{"formula": "Nb2WSi6", "sg": "C222", "case": "lattice parameters set to V2WSi6 values", "xc": "r²SCAN", "mean NN distance [Å]": 2.481, "⟨d⟩ from the Nb site to its 10 NNs [Å]": 2.591}
{"formula": "TaTiWMo", "sg": "P4mm", "xc": "HSE06", "lowest optical phonon frequency at Γ (imaginary shown as negative) [1/cm]": 107.1}